Simulation summary

Formula  Symmetry  Theory  Result  expt.
trigonal CuMn2O6  P-31m, trigonal  r2SCAN+U  shear elastic modulus 76 GPa; Young's modulus E 198 GPa  -
rhombohedral Ba6Re2ON6  R-3, rhombohedral  PBEsol+DMFT at 600 K  share of the density of states projected onto magnetic ions at the poorer gap edge in dynamical mean-field theory (0 if there is no gap or a wide band sets it) 0.00 %  -
tetragonal MgZr2Ag  P4/mmm, tetragonal  r²SCAN  gravimetric H2 uptake in the first step 0.64 %  -
orthorhombic Cu2SnTe2S  Cmc2_1, orthorhombic  r²SCAN  heat of formation -0.2 eV/atom  -
tetragonal CoNi4  I4/mmm, tetragonal  r²SCAN  heat of formation 0.0 eV/atom  -
rhombohedral K3Cu3P2  R-3m, rhombohedral  HSE  calculated direct gap Eg^dir 2.08 eV  -
Cd5TeS4  I-4m2  HSE  calculated bandgap energy 1.4 eV  CdS0.8Te0.2 (alloy, wurtzite, P63mc): optical gap 2.0 eV (film, direct allowed transition, optical transmission)
NdFeSi3  I4mm  r²SCAN  heat of formation -0.5 eV/atom  -